DFT results

boron migration along a Σ5 [001](310) symmetric tilt grain boundary of bcc-W | r2SCAN (remark: this method missed its lab check) | B_i migration barrier, [001] direction 2.91 eV | B_i migration barrier, [13̄0] direction 2.91 eV